Within HSE, a 2D slab of ordered GaSe0.5S0.5 (remark: doubtful: it includes the strain energy of another functional's geometry) is found to have an enthalpy of mixing from the two-dimensional end members GaSe and GaS of the same structure type of 3.281 meV atom⁻¹.